First-principles data

## cubic NaAu3HfTe4 in P-43m, neutral Te vacancy (V(Te)), 36-atom supercell, referenced to the pure elements
r²SCAN results
remark: doubtful: two programs disagree under PBEsol
ΔEf: 2.26 eV

## tetragonal NaMnBi in P4/nmm, substitutional Ge on the Bi site (Ge(Bi)), 1 of 8 replaced
HSE results
remark: doubtful
cell spin magnetic moment: 0.000 Bohr magnetons
max. atomic spin moment ms: 4.287 Bohr magnetons

## monoclinic Sr2AlGeP in P2_1/m, (010) facet, slab thickness = 16.9 Å
HSE results
surface energy: 0.86 J m-2

## monoclinic copper(II) hexafluorozirconate (CuZrF6) in C2/m, (001) facet, slab thickness = 12.4 Å
r2SCAN+rVV10 results
ionization potential (IP): 8.00 eV

## rhombohedral AgMnSe2 in R3m, substitutional Mg on the Mn site (Mg(Mn)), 1 of 7 replaced
HSE results
remark: not the ground state; doubtful: it includes the strain energy of another functional's geometry
substitution energy: -0.74 eV

## Rh4Ni in I4/m, (101) surface, 9.4 Å film
HSEsol results
density of electronic states g(E) within roughly 0.2 eV on either side of the Fermi level: 0.914 states/eV per atom

## rhombohedral In4Bi3SbS8 in R-3m
MACE-MPA-0 (machine-learned potential) results
mean atomic volume: 25.9 Å3/atom

## rhombohedral MoAgCl6 in R-3, substitutional Nb on the Mo site (Nb(Mo)), 1 of 4 replaced
r²SCAN results
substitution energy: -2.84 eV

## CoPSe in Pca21
r2SCAN+rVV10 results
remark: doubtful
hole effective mass (harmonic mean over directions): 0.449 m_e

## hexagonal HfTiSi in P-62m
r²SCAN results
a-axis lattice constant: 6.981 Å
unit-cell parameter c: 3.648 Å
crystal density: 8.233 g/cm³
mean nearest-neighbour distance: 2.646 Å
min. internuclear distance: 2.521 Å

## monoclinic RhPt2Bi4 in C2/m, neutral Bi vacancy (V(Bi)) (5-fold site), calculated in a cell of 28 atoms
HSE03 results
density of electronic states g(E) within roughly 0.4 eV on either side of the Fermi level: 0.434 states/eV per atom

## Mg3Au2Ag2 in R-3m, (0001) surface, 20.1 Å film
GGA-PBEsol results
calculated bandgap: 0.00 eV